Simulation summary

crystal  space group  system  method  remark  defect formation enthalpy ΔHf [eV]
TaZrC2  R-3m  neutral C monovacancy (next to 6 Ta), 32-atom cell, μi = μi(pure element)  GGA-PBEsol  -  0.71
SnMo2WS8  P3m1  neutral Mo monovacancy (site 2 of 2), 36-atom cell, μi = μi(pure element)  rVV10  -  5.14
SrSe2  C2/c  neutral Sr interstitial, 24-atom cell, Se-rich  DFT-LDA  doubtful: it includes the strain energy of another functional's geometry  1.68
BiSc2O  P4/nmm  neutral Sc monovacancy (10-fold site), 32-atom cell, μi = μi(pure element)  r²SCAN+D3(BJ)-ATM  -  1.26
MoNb6TaC4  P3m1  neutral Nb monovacancy (site 5 of 6), 48-atom cell, μi = μi(pure element)  r²SCAN+SOC  doubtful: it includes the strain energy of another functional's geometry  4.90
ZnCu7  Fm-3m  neutral Zn on the Cu site (next to 10 Cu and 2 Zn), copper-rich, 32 atoms/cell  r²SCAN+D3(BJ)  -  0.15
Zn3Hg2CdSe6  Pmm2  neutral Hg monovacancy (site 2 of 2), 24-atom cell, μi = μi(pure element)  r²SCAN+SOC  -  2.55
Hf2Pd3Ag  P4mm  neutral C interstitial, 24-atom cell, from the pure elements  GGA-PBEsol  -  1.10
ordered Ga1.5Al0.5NP  P1  neutral Ga on the P site (site 2 of 4), 32-atom cell, μi = μi(pure element)  HSE  doubtful: it includes the strain energy of another functional's geometry  3.26
Ga3Pt4MgSr2  P-4m2  neutral Pt on the Mg site, 40-atom cell, μi = μi(pure element)  r²SCAN  -  0.65
ScPt6Al  P4/mmm  neutral B interstitial, 32-atom cell, from the pure elements  r²SCAN  -  -0.22
MoK2O3S  C2/m  neutral O monovacancy (2-fold site), 28-atom cell, μi = μi(pure element)  GGA-PBEsol  -  4.95
Mg3Pd  P63cm  neutral Pd-on-Mg antisite (site 4 of 4), 24-atom cell, Pd-rich  MS-PBEl  doubtful: it includes the strain energy of another functional's geometry  -1.17
Zn2Cd3MgO6  Pm  neutral O monovacancy (site 3 of 6), 24-atom cell, μi = μi(pure element)  HSE  doubtful: it includes the strain energy of another functional's geometry  2.60
AlGa5Sb6  Pmm2  neutral O in an interstitial position, 24-atom cell, μi = μi(pure element)  PBEsol+D3(BJ)  doubtful: it includes the strain energy of another functional's geometry  -2.31
Zn5MgS2Se4  Cm  neutral Zn monovacancy (site 1 of 5), 24-atom cell, μi = μi(pure element)  r²SCAN  -  3.90